DFT results

anatase titanium dioxide, vanadium atom occupying a titanium lattice site, q = 0, S = 1/2, approximate Cs symmetry by DD-PBE0 on HSE06 geometries -> combined contribution of all oxygen atoms to the net spin magnetisation 0.00 electrons, combined contribution of all titanium atoms to the net spin magnetisation 0.04 electrons, combined contribution of all vanadium atoms to the net spin magnetisation 0.96 electrons